DFT results

Formula, Space group, Theory, Enthalpy of formation [eV/atom]
Au2CdSiSe4, No. 31, MACE-MPA-0+D3(BJ) (machine-learned potential), -0.25